According to PET-OMAD-S (machine-learned potential), D019 YMg3 (P6_3/mmc) has a bulk modulus B0 of 40 GPa.